DFT results

the aqueous cleavage of the Ge-O bond of Ge(OH)3-OGe(OH)3 (a cluster model of GeO2) by F⁻, 4 further explicit waters, etchant at 1 mol/L, associative path / r²SCAN-D4/SMD//B3LYP-D4 (remark: this method missed its lab check) / Gibbs energy barrier at 25 °C (largest rise from the reactants or any minimum reached first) 49.3 kJ/mol / log10 of the Eyring rate per bond in s⁻¹ (25 °C, 1 mol/L of etchant) 4.2
monoclinic ordered Ga$_{0.125}$Al$_{0.875}$N (Cm), $\mathrm{Mn_{Ga}}$, an ordered alloy / DD-RSH-CAM (remark: less sure for a partly filled d or f shell; this method missed its lab check) / transition level above valence band (+2/+1) 0.56 eV / transition level below conduction band (+2/+1) 5.42 eV / transition level above valence band (+1/0) 1.22 eV / transition level below conduction band (+1/0) 4.77 eV / transition level above valence band (0/-1) 2.32 eV / transition level below conduction band (0/-1) 3.67 eV